DFT results

HSE06 run on Al3SbTe3 (P2_1, #4) finished: calculated direct band gap = 1.85 eV, calculated Eg^SOC = 1.64 eV
HSE06+D3 run on ordered Cs2LiGa0.75Al0.25As2 (C2, #5) finished: calculated band gap Eg = 1.51 eV
r²SCAN run on MnFe6Al (Cmmm), (110) surface finished: surface energy per unit area = 2.51 J/m^2
r²SCAN run on PbY8Ta3O21 (C2, #5), (111) surface (remark: perhaps lowered by a distortion) finished: surface energy per unit area = 1.17 J/m^2